{"formula": "Zr2CrMnCo2", "sg": "Cmcm", "case": "-3% biaxial strain in the (100) plane", "xc": "DFT (PBEsol)", "longest distance from Cr to its first shell of neighbours [Å]": 2.406, "strain normal to the (100) plane [%]": 2.280}
{"formula": "Co₈Fe₄GaSi₃", "sg": "Pm3̄m", "xc": "DFT (r2SCAN)", "magnetic moment [μB/atom]": 1.44}